DFT results

formula  theory  remark  migration barrier of the pair of substitutional Si and a vacancy on Ru sites (along [1-100]) [eV]  migration barrier of the pair of substitutional Si and a vacancy on Ru sites (along [22-4-3]) [eV]  migration barrier of the Si interstitial or interstitialcy (along [1-100]) [eV]  migration barrier of the Si interstitial or interstitialcy (along [22-4-3]) [eV]
Si migration along the hcp Ru (11-24)[1-100] symmetric tilt GB  RPBE  the same calculation in r2SCAN missed its lab check  1.98  1.35  2.45  2.03